| Formula | Space group | Functional | Heat of formation [eV per atom] |
|---|---|---|---|
| Sr<sub>6</sub>IrO | P-31m | SevenNet-l3i5 (machine-learned potential) | -0.67 |